Computed values

compound; space group; case; functional; remark; γ_surf [J/m²]
K4Hf5O12; P-3m1; (20-23) surface; r2SCAN; -; 1.13
(111̄)-oriented PdGa₃(NO₂)₄(NO₃)₁₆ surface; C2; -; r2SCAN+rVV10; perhaps lowered by a distortion; 0.25
Ti2Ga5; Cmcm; (171) surface; r2SCAN; -; 1.33
(0001)-oriented HgSb₄Te₇ surface; P3̄m1; -; r2SCAN+rVV10; -; 0.17
(101̄4)-oriented thallium bismuth selenide surface; R3̄m; -; r2SCAN+rVV10; -; 0.38
(210)-oriented HgGa₂O₄ surface; Fd3̄m; -; r2SCAN; may be polar; 1.10
(213̄0)-oriented ScWSi surface; P6̄2m; -; r2SCAN; -; 2.16
(001)-oriented Co₃Pd₅ surface; P4/mmm; -; RPBE; -; 1.14
(112̄0)-oriented SrMg₅ surface; P6/mmm; -; r2SCAN; -; 0.74
(310)-oriented Ni₅Zn₂Si surface; Cmmm; ISPIN = 1; r2SCAN; -; 1.96
W5N6; P63/mcm; (11-22) surface; r2SCAN; -; 2.75
(010)-oriented CaMo₅O₈ surface; P2₁/c; -; r2SCAN; -; 1.18
Y6Ga3O2; I4/mmm; (101) surface; r2SCAN+rVV10; -; 1.24
(213̄0)-oriented Er₃CuAu₂Al₃ surface; P6̄2m; -; r2SCAN; -; 1.47
(110)-oriented SrLaAuSi₃ surface; Fmmm; -; r2SCAN; -; 0.97
(101̄1)-oriented LiBaP surface; P6₃/mmc; -; r2SCAN; -; 0.60